{"formula": "clean TiN(100)", "case": "Co(CO)3(NO) adsorbed on a full inhibitor layer of aniline (bound by aniline → C6H6N* + ½ H2; 4.5 per nm²), less one molecule per cell,, A = 1.78 nm² per cell", "xc": "r²SCAN+rVV10", "remark": "it binds more strongly between the inhibitors", "minimum interatomic distance between C of the adsorbed molecule and H of the inhibitor layer [Å]": 2.46, "height of the precursor's Co relative to the undisturbed layer's topmost non-H atom [Å]": 0.9, "q_Bader of the adsorbed molecule [e]": -0.03}